formula & space group & case & theory & remark & result \\
\hline
zeta′-Au₅Sn & - & In_Au (next to 10 Au and 2 Sn), 1 in 20 & LDA & doubtful: it includes the strain energy of another functional's geometry & energy of substitution -0.4 eV \\
Nb₄AlC₂P & P6̄m2 & (112̄0) slab, 6.4 Å film & LDA & - & vacuum work function 3.7 eV \\